Within HISS, B on a lattice site adjacent to a Si self-interstitial (B_Si–Si_i) in silicon-I (M_tot = 0 μ_B at q = +1, M_tot = 1 μ_B at q = 0) (remark: one charge is never the lowest (negative U); the carrier changes its orbital on the way; such barriers missed their lab check, and real ones can be far lower) is found to have a classical barrier for hole capture at charge state 0 (configuration-coordinate diagram) of 0.36 eV. Within RPBE//rev-vdW-DF2, CH3CC(ads) → CH2CC(ads) + H(ads) on Ti5Si3(0001) with mixed Si/Ti termination (remark: the program warned about an electronic state) is found to have a forward barrier Ea,fwd, referenced to the adsorbed reactant of 1.62 eV. Within LAK on r²SCAN geometries, GaAlAs2 (P-4m2) with Mg on 12.5% of the Ga sites (1.4×10²¹ cm⁻³) (ordered alloy, periodic array of neutral dopants, at the undoped r2SCAN lattice, no spin-orbit coupling) (remark: not checked against measurements) is found to have an E_VBM − EF of 0.247 eV and a distance of the Fermi level below the bottom of the conduction band of 2.177 eV. Within RPBE//r²SCAN+rVV10, the reaction 1/2 S2(g) → S(surface) on S adsorbed on clean Ir(100), coverage 6.8 nm⁻² (1.18 nm² supercell) (remark: r2SCAN+rVV10 missed its lab check) is found to have an average reaction energy from zero to this coverage of -2.78 eV and a mean energy of reaction for raising the coverage from 3.4 per nm² to this value of -2.53 eV.